Simulation summary

## NH2/NH-terminated amorphous Si3N4 (4.3 NH2/nm², 4.3 NH/nm²), reaction C2H2N3* + H* → triazole at a full inhibitor layer of 1,2,4-triazole (bound by triazole + NH2* → C2H2N3* + NH3; 3.4 per nm²), surface cell area 1.16 nm²
transition-state theory on r2SCAN+rVV10 results
remark: this method missed its lab check on layers' densities and losses; a higher saddle may lie on the way; its edge-sharing tetrahedra may be unusually reactive; one patch of a glass that a learned potential made; the loss may only thin the layer; the slab has a lower form
log10 of the net rate per site in s⁻¹, ignoring competing reactions (150 °C): -26.1
log10 of the net rate per site in s⁻¹, ignoring competing reactions (250 °C): -17.7
log10 of the net rate per site in s⁻¹, ignoring competing reactions (350 °C): -12.0
log10 of the net rate per site in s⁻¹, ignoring competing reactions (450 °C): -8.0

## a-SiO2 (4.1 OH/nm²), reaction OH* + tBuCOOH → O2CtBu* + H2O (tBuCOOH = pivalic acid), surface cell area 1.45 nm², p = 10 Pa
transition-state theory on r2SCAN+rVV10 results
remark: this method missed its lab check on sticking probabilities; one patch of a glass that a learned potential made; the saddle covers only part of the step; the slab has a lower form
log10 of the net rate per site in s⁻¹, ignoring competing reactions (150 °C): -1.9
log10 of the net rate per site in s⁻¹, ignoring competing reactions (250 °C): -1.5
log10 of the net rate per site in s⁻¹, ignoring competing reactions (350 °C): -1.6
log10 of the net rate per site in s⁻¹, ignoring competing reactions (450 °C): -1.6

## a-TiO2 (4.1 OH/nm²), reaction O-H* + MoO2Cl2 → O-MoO2Cl* + HCl at a full inhibitor layer of trimethoxy(propyl)silane (bound by Si(nPr)(OMe)3 + H* → SiC5H13O2* + CH4O; 2.0 per nm²), surface cell area 1.46 nm², p = 10 Pa
transition-state theory on rev-vdW-DF2//r2SCAN+rVV10 results
remark: not checked against measurements; from a constrained structure, not a true saddle; one patch of a glass that a learned potential made; the products lie above the transition state; with estimated vibrations
log10 of the net rate per site in s⁻¹, ignoring competing reactions (250 °C): 4.0
log10 of the net rate per site in s⁻¹, ignoring competing reactions (400 °C): 3.2
log10 of the net rate per site in s⁻¹, ignoring competing reactions (550 °C): 2.6

## pristine TiN(100), reaction Mo(NtBu)2(NMe2)2 → Mo(NtBu)2(NMe2)* + NMe2* (Mo(NtBu)2(NMe2)2 = bis(tert-butylimido)bis(dimethylamido)molybdenum) at a full inhibitor layer of butylphosphonic acid (bound by BuPO3H2 → PC4H10O3* + ½ H2; 5.6 per nm²), less one molecule per cell,, surface cell area 1.78 nm², p = 10 Pa
transition-state theory on r2SCAN+rVV10 results
remark: not checked against measurements; from a constrained structure, not a true saddle; the final products' energy is unknown; with estimated vibrations
log10 of the net rate per site in s⁻¹, ignoring competing reactions (150 °C): -79.8
log10 of the net rate per site in s⁻¹, ignoring competing reactions (250 °C): -65.9
log10 of the net rate per site in s⁻¹, ignoring competing reactions (350 °C): -56.5